DFT results

We ran r²SCAN+rVV10 on K2AgPbBr6 in P21/c and found that its ⟨V_Bader⟩(K) is 22.2 Å3, its ⟨V_Bader⟩(Ag) is 18.2 Å3, its ⟨V_Bader⟩(Pb) is 22.7 Å3 and its ⟨V_Bader⟩(Br) is 38.6 Å3.